Calculated properties

crystal & symmetry & case & functional & volume [Å³ per atom] \\
\hline
Hf3Zn2Ga10Al & C2 & spin polarisation off & r2SCAN+rVV10 & 16.6 \\